DFT results

- stepped V(110) surface with a single Sn adatom at a close-packed step: transition-state theory on PBEsol (remark: the same calculation in r2SCAN+rVV10 missed its lab check on barriers) rate per path of hopping on the terrace (25 °C) 4.3e+10 s⁻¹
- am-Ta2O5 with a surface OH concentration of 4.7 per nm², surface O atom (bonded to H and Ta, and to Al of the adsorbate; 2.2 Å below the adsorbate-free surface's top heavy atom) beside the adsorbed product of the step O-AlEt2* + H2O → O-AlEt(OH)* + C2H6 (earlier: AlEt3 monomer binds at O-H and loses Et as C2H6), at a coverage of 0.79/nm²: r2SCAN+rVV10 (remark: one small patch, and a learned potential made the glass; the surface is metastable, as it has a lower form; the product may have lower forms) bond length O-H 0.96 Å, bond length O-Ta 2.12 Å, bond length O-Al (to the adsorbate) 1.87 Å
- aqueous reaction of H3PO4 with Si(NH2)3–NH2 (a molecular model of silicon nitride) to cleave the Si–N linkage, 6 additional explicit water molecules, 1 M etchant, associative mechanism: LC-ωPBE-D3(BJ)/SMD//B3LYP-D4 (remark: this method missed its lab check; the change with temperature is unreliable; ωB97M-V's Si-N barriers are far below those from measured etch rates) log10 of the Eyring rate per bond in s⁻¹ (80 °C, 1 mol/L of etchant) 6.0, log10 of the Eyring rate per bond in s⁻¹ (160 °C, 1 mol/L of etchant) 7.7
- the reaction CH3OH* → CH2OH* + H* on Mo(110) precovered with 2.9 (CH3)3CN per nm², 1.75 nm² cell: r2SCAN+rVV10//rev-vdW-DF2 (remark: the same calculation in rev-vdW-DF2 missed its lab check on clean surfaces' barriers; the clean surface's cell may differ in width) energy of the transition state less that on the clean surface, both relative to the gas 0.54 eV